bare Ge(111), with adatoms and rest atoms (2×2), surface Ge atom (bonded to 4 Ge; 2.0 Å below the surface's top heavy atom; one of 9 alike) by r2SCAN on r2SCAN+rVV10 geometries (remark: the real surface's full reconstruction is left out) -> Bader charge of Ge (ground state) 0.02 e, Bader charge of Ge (with the core hole, counting its charge) -0.33 e